Simulation summary

NbPS [Immm, no. 71] by hybrid DFT (HSE06) → magnetic moment 0.00 μB per atom
Cs2Mo6O19 [Fm-3m, no. 225] by r2SCAN+U → volume 17.1 A^3/atom
K2PtTe2 [Immm] by hybrid DFT (HSE06) → calculated energy gap 1.52 eV
KPbFe2O3F3 [Pmc21] by r2SCAN+U → E_form -2.18 eV/atom
Lu2CoHfO6 [P21/c, no. 14] by r2SCAN+U → maximum local moment m_max 2.60 Bohr magnetons, net magnetization 0.00 T, energy gain of the FM state over the most stable alternative spin configuration -2 meV per magnetic atom
Cs2NiCl6 [Fm-3m, no. 225] by r2SCAN+rVV10 → volume 28.1 A^3/atom
Na4Ti3O6 [R-3m, no. 166] by DFT (r2SCAN) → E_form -2.46 eV/atom
Sr2LaGaO5 [Fmmm] by DFT (r2SCAN) → calculated density 5.84 g cm⁻³, formation energy ΔEcp relative to the most competing phases 4 meV atom⁻¹, crystal binding energy relative to isolated atoms 5.71 eV/atom